1. cubic antiperovskite K$_3$OBr: PBE magnetic moment 0.00 μB per atom
2. RaOs$_2$O$_6$ in P$\bar{3}$1m: r2SCAN (remark: the magnetic order is undecided) magnetic moment 0.00 μB per atom
3. TlBa$_2$NbO$_6$ in R$\bar{3}$: r2SCAN+rVV10 magnetic moment 0.00 μB per atom
4. CaLaY$_3$Si$_3$O$_{13}$ in P6$_3$: r2SCAN magnetic moment 0.00 μB per atom
5. rock-salt manganese mononitride in Fm$\bar{3}$m: r2SCAN+rVV10 magnetic moment 0.00 μB per atom
6. InAl$_4$As$_5$ in Cc: r2SCAN+rVV10 magnetic moment 0.00 μB per atom
7. orthorhombic perovskite potassium cadmium fluoride: r2SCAN magnetic moment 0.00 μB per atom
8. titanium nitride fluoride (TiNF) in Imma: HSE06 magnetic moment 0.00 μB per atom